First-principles data

formula; case; method; remark; electron affinity χ [eV]
HfZrN2I2; sheet; DFT (LDA); doubtful; 4.41
WO2; freestanding sheet; DFT-PBEsol; -; 4.89
CrSBr; freestanding sheet, uniaxially strained in-plane by +2.4%, normal to a shortest lattice vector, remaining dimensions unchanged; MS2; -; 5.15
Al4TeSe2S; sheet, +2% uniaxial strain in its plane, at right angles to a shortest lattice vector; DFT-PBEsol; doubtful; 3.91